Simulation summary

PBEsol on HSE06 geometries run on wurtzite AlN, complex formed by Ca replacing Al and Ca replacing Al, charge +1, spin 3/2, about C1 symmetry, nucleus: Al with 4 N at 1.86 to 1.90 Å, 3.92 Å from the atom with the most spin (remark: the ground state is unsure) finished: aluminum-27 nuclear quadrupole coupling eQV_zz/h = 5.08 MHz, spin density integrated over the atom's Voronoi cell = -0.002 electrons